Simulation summary

RPBE run on volume diffusion of Si in fcc Ir (remark: the same calculation in r2SCAN missed its lab check) finished: relative energy of substitutional Si, referenced to the most stable Si state there = 0.00 eV, energy difference between the substitutional Si–vacancy pair on Ir sites and the most stable state of Si there = 1.41 eV